First-principles data

Calculations on the (11-20) surface of CuInO₃ (space group R3m) (thickness t = 6.8 Å) with PBEsol+DMFT yield a largest persistent d-electron local moment in the paramagnet of 0.035 Bohr magnetons and an instantaneous d-shell moment (maximum over sites) of 0.892 Bohr magnetons. With r2SCAN, we obtain for Cs2Hg2Br2ICl3 (space group Pm) a mean nearest-neighbour distance of I of 2.754 Å and a mean nearest-neighbour distance of Cl of 2.483 Å. With PBEsol, we obtain for Na₂CdSTe (space group P3m1) a computed width of the largest electronic gap close to EF of 1.330 eV and a computed energy gap between occupied and unoccupied states of 1.330 eV. With r2SCAN, we obtain for an ultrathin sheet of VTe₅ a work function of 4.5 eV. With LDA, we obtain for the (001) surface of CsTiTe2 (space group C2/c) (8.8 Å film) a largest local spin magnetic moment μ_spin of 1.278 Bohr magnetons. With SOGGA11, we obtain for the Ge_{C} defect (next to 6 V) in NbVC (space group P3m1) (1 in every 12 substituted) a D(E) averaged from about 0.4 eV below to about 0.4 eV above EF of 0.675 states/eV per atom. Calculations on the Vac_{Mo}⁰ defect in W₂MoN₃ (space group P1) (36-atom simulation cell, with respect to the elemental phases) with MACE-MPA-0 (machine-learned potential) yield a defect formation enthalpy ΔHf of 0.0 eV. With r2SCAN, we obtain for Pt₄BiSb₃As₄ (space group R3) a computed band gap Eg of 0.0 eV. With HSEsol, we obtain for the (11-20) surface of TaFeGe (space group P63mc) (8.1 Å film) a D(E) averaged from about 0.2 eV below to about 0.2 eV above EF of 0.307 states/eV per atom, a DOS spin polarization near EF of -37.37 % and a largest local spin magnetic moment μ_spin of 3.210 Bohr magnetons. Calculations on Bi substituting for Ge (site 4 of 5) in SnGe5 (space group P63mc) (1 in 40) with HSE06 yield a computed energy gap between occupied and unoccupied states of 0.000 eV. Calculations on MnRh₃Ga₂ (space group P2/m) with AM05 yield a D(E) averaged from about 0.4 eV below to about 0.4 eV above EF of 0.374 states/eV per atom, a DOS spin polarization near EF of 33.95 % and a largest local spin magnetic moment μ_spin of 3.605 Bohr magnetons. Calculations on the Vac_{Ag}⁰ defect in Ag₄Cu (space group C2/m) (30-atom supercell, Cu-rich conditions) with HSE06 (remark: doubtful: it includes the strain energy of another functional's geometry) yield a defect formation enthalpy ΔHf of 0.8 eV.